{"compound": "α-quartz GeO2", "system": "Sr_Ge", "method": "r2SCAN", "remark": "this charge state isn't settled", "closest strontium–oxygen distance, charge state +3 [Å]": 2.40, "magnitude of the Sr displacement from its lattice site for defect charge +3 [Å]": 1.20, "closest strontium–oxygen distance, charge state 0 [Å]": 2.44, "magnitude of the Sr displacement from its lattice site for defect charge 0 [Å]": 1.44, "closest strontium–oxygen distance, charge state -1 [Å]": 2.45, "magnitude of the Sr displacement from its lattice site for defect charge -1 [Å]": 1.25}